an optimally tuned hybrid (PBE-based) predicts that monoclinic Cs1 K2 Lu3 O6 (space group C2/m) has a tuned share of exact exchange at short range of 27.2 % and a spread of the Wannier function that it's tuned on of 1.55 Å².

GGA-PBE gives tetragonal Al1 N1 Nd2 O3 (space group I4mm) a shear modulus of 105 GPa and a Young's modulus of 262 GPa.

rev-vdW-DF2 gives triclinic P2 S4 Se2 Sn1 (space group P1) a volume of 23.8 Å³/atom.

HSE predicts that monoclinic Cu5 K1 S3 (space group P2/m) has a calculated band gap of 1.08 eV.

r²SCAN predicts that monoclinic Cl6 Cr1 Tl2 V1 (space group C2) has a formation energy of -1.43 eV/atom.

GGA-PBE gives cubic Ir3 Re1 (space group Pm3̄m) a bulk modulus of 361 GPa.

r²SCAN predicts that hexagonal Mn1 Sb3 V2 (space group P6₃/mmc) has a volume of 21.1 Å³/atom.

rev-vdW-DF2 gives rhombohedral I1 Sb1 Se1 (space group R3̄m) a calculated excess of a free layer's least direct gap over its band gap of 0.34 eV, a depth of a free layer's highest filled level below the vacuum's of 5.80 eV, a step in the vacuum level across a free layer of 0.02 eV, a calculated excess of a free layer's band gap over the crystal's of 0.50 eV and a net moment of a free layer of 0 μB per nm².